{"formula": "BaMoO3(SeO3)", "sg": "P21/c, monoclinic", "xc": "HSE", "computed band-gap energy [eV]": 4.4}
{"formula": "Na2LaIrH8", "sg": "P-3m1, trigonal", "xc": "HSE", "computed band-gap energy [eV]": 2.9}
{"formula": "La7PS5", "sg": "Cmcm, orthorhombic", "xc": "HSE", "computed band-gap energy [eV]": 0.0}
{"formula": "CsGdMgS3", "sg": "Cmcm, orthorhombic", "xc": "r2SCAN+rVV10", "computed band-gap energy [eV]": 3.2}
{"formula": "LiSr3SbO6", "sg": "R-3c, rhombohedral", "xc": "HSE", "computed band-gap energy [eV]": 5.1}
{"formula": "K2HoYTe4", "sg": "P2/m", "xc": "HSE", "remark": "4f levels left out", "computed band-gap energy [eV]": 1.9}
{"formula": "Li3CuF6", "sg": "Pna21", "xc": "r²SCAN", "computed band-gap energy [eV]": 2.1}
{"formula": "RbPbIO6", "sg": "P6322, hexagonal", "xc": "GW (G0W0@r2SCAN)", "computed band-gap energy [eV]": 3.7}
{"formula": "Sc2PdAuGa4", "sg": "Amm2, orthorhombic", "xc": "r²SCAN", "computed band-gap energy [eV]": 0.0}
{"formula": "Dy3Tl5", "sg": "Cmcm, orthorhombic", "xc": "r²SCAN", "remark": "4f levels left out", "computed band-gap energy [eV]": 0.0}
{"formula": "K3Cu2MgF9", "sg": "P4/mmm, tetragonal", "xc": "HSE", "computed band-gap energy [eV]": 2.2}
{"formula": "KLiHfO3", "sg": "Cmcm, orthorhombic", "xc": "r²SCAN", "computed band-gap energy [eV]": 4.7}
{"formula": "CsTl4Br5", "sg": "Immm, orthorhombic", "xc": "HSE", "computed band-gap energy [eV]": 3.2}
{"formula": "C12H20N6O2", "sg": "P-1, triclinic", "xc": "r2SCAN+rVV10", "computed band-gap energy [eV]": 4.6}
{"formula": "Ca5Mg2Ga", "sg": "Pbam, orthorhombic", "xc": "r²SCAN", "computed band-gap energy [eV]": 0.0}
{"formula": "CdIn2CrCl6", "sg": "I4/m, tetragonal", "xc": "HSE", "computed band-gap energy [eV]": 2.5}
{"formula": "NH4PO3", "sg": "P212121, orthorhombic", "xc": "r2SCAN+rVV10", "computed band-gap energy [eV]": 6.1}
{"formula": "CsBeCrS3", "sg": "Cmcm", "xc": "r²SCAN", "computed band-gap energy [eV]": 1.7}
{"formula": "CsCe2CuSeS3", "sg": "Cmcm, orthorhombic", "xc": "HSE", "computed band-gap energy [eV]": 2.1}
{"formula": "Ag5Sb", "sg": "Cmmm, orthorhombic", "xc": "r²SCAN", "computed band-gap energy [eV]": 0.0}
{"formula": "Ti2Ni2AlSb", "sg": "I-42d", "xc": "HSE", "computed band-gap energy [eV]": 0.8}
{"formula": "C14H14BrNO3", "sg": "P-1, triclinic", "xc": "HSE", "computed band-gap energy [eV]": 3.4}
{"formula": "Mg2MnTiN4", "sg": "P2/m, monoclinic", "xc": "HSE", "computed band-gap energy [eV]": 1.5}
{"formula": "PbBi2Ta2O9", "sg": "Cmcm, orthorhombic", "xc": "HSE", "computed band-gap energy [eV]": 3.1}
{"formula": "NH4B5O6(OH)4·2H2O", "sg": "Aea2, orthorhombic", "xc": "HSE", "computed band-gap energy [eV]": 7.5}
{"formula": "MgRhOsO6", "sg": "P42nm, tetragonal", "xc": "HSE", "computed band-gap energy [eV]": 0.8}
{"formula": "SrBiSe2F", "sg": "P4/nmm, tetragonal", "xc": "HSE", "computed band-gap energy [eV]": 1.0}
{"formula": "K4U3TiS8", "sg": "R-3m, rhombohedral", "xc": "r2SCAN+rVV10", "computed band-gap energy [eV]": 0.0}
{"formula": "Ni11Ge2Te4", "sg": "P4mm", "xc": "r2SCAN+rVV10", "computed band-gap energy [eV]": 0.0}
{"formula": "MnUTe3", "sg": "Cmcm, orthorhombic", "xc": "HSE", "computed band-gap energy [eV]": 0.3}
{"formula": "K4ReO4", "sg": "C2/m, monoclinic", "xc": "r²SCAN", "computed band-gap energy [eV]": 0.5}
{"formula": "Na2HoPuTe4", "sg": "P2/m, monoclinic", "xc": "r2SCAN+rVV10", "remark": "4f levels left out", "computed band-gap energy [eV]": 0.7}